Calculated properties

Task: estimate the RPBE on rescaled r2SCAN geometries result for decohesion at a (111) layer of bismuth atoms substituting for rhodium in Rh (space group Fm3̄m, No. 225) (Bi coverage 4.0 atoms nm⁻² or 1 per 4 primitive 1×1 cells, no net cell charge, cleavage through a 2.19 Å interlayer gap) (remark: the same calculation in r2SCAN missed its lab check).
Answer: change in relaxed work of separation per Bi atom (bulk-to-surface segregation energy, negative if embrittling) -2.21 eV and relaxed (W_sep − W_sep,pure)/W_sep,pure -37.7 %